Simulation summary

| crystal | space group | case | functional | lowest optical phonon at the zone centre (negative if imaginary) [cm⁻¹] |
|---|---|---|---|---|
| orthorhombic BiCuS4Zr | Imma | under 2 GPa pressure | SevenNet-0 (machine-learned potential) | 30.65 |
| trigonal Al3As6Ga2In | P3m1 | under biaxial strain of +1.5% in the (0001) plane | PET-OMAD-S+D3(BJ) (machine-learned potential) | 31.76 |
| hexagonal cadmium oxide | P6_3mc | - | PET-OMat-S (machine-learned potential) | 17.92 |
| RbNaCd2P2 | P4mm | - | DFT (r2SCAN) | 69.22 |